Si(100)-(2×1), with one OH and one H on each dimer, and every OH on the same side of the row, band of the symmetric Hf-Cl stretch of Cl bonded to Hf (mixed with the motion of the slab's own bonds; one mode per cell) at the reacting site after the step O-H* + O-HfCl3* → (O)2HfCl2* + HCl (earlier: HfCl4 binds at O-H and loses Cl as HCl), 1.2 nm² cell by r²SCAN+rVV10 (remark: the product may have lower forms; less sure, as it couples to atoms that were held) -> harmonic wavenumber 374 1/cm, harmonic vibrational frequency upon H-to-D isotopic substitution 374 1/cm
α-cristobalite SiO2(101) with 4.9 single silanols per nm², band of the bend of OH bonded to Hf and Si (the lower in wavenumber of 2 such; one mode per cell) at the reacting site before the step Hf-O-H* + ZnEt2 → Hf-O-ZnEt* + C2H6 (earlier: HfCl4 binds at O-H and loses Cl as HCl, then H2O replaces the grafted group's Cl with OH, releasing HCl (three times)), 1.6 nm² cell by r²SCAN+rVV10 (remark: such values missed their lab check in r2SCAN+rVV10; less sure, as it couples to atoms that were held) -> harmonic wavenumber 521 1/cm
α-Al2O3 (R-3c), C on Al's site next to Y on Al's site, charge +2, spin 1/2, about C1 symmetry, nucleus: Al with 6 O at 1.82 to 2.00 Å, 1.82 Å from the atom with the most spin by r²SCAN on HSE06 geometries -> ²⁷Al nuclear quadrupole coupling constant (NQCC) -4.60 MHz, spin density integrated over the atom's Voronoi cell -0.006 electrons
hydroxylated monoclinic HfO2(-111) surface (2.3 terminal OH/nm², 2.3 bridging OH/nm²), surface O atom (bonded to Hf, and to Hf of the adsorbate; accepting an H bond from O; level with the adsorbate-free surface's top heavy atom) beside the adsorbed product of the step O-Hf(NMe2)3* + O → O-Hf(NMe2)2(NMeCH2)* + OH (earlier: Hf(NMe2)4 binds at O-H and loses NMe2 as HNMe2), adsorbate coverage of 0.76 per nm² by PBEsol ΔSCF on r²SCAN+rVV10 geometries (remark: its lab check passed, but had no case like this; the product may have lower forms) -> binding energy Eb of the oxygen 1s level with respect to the vacuum level of the surface without adsorbates (calibrated to one measured line) 535.05 eV, O 1s CLS relative to the substrate component -0.30 eV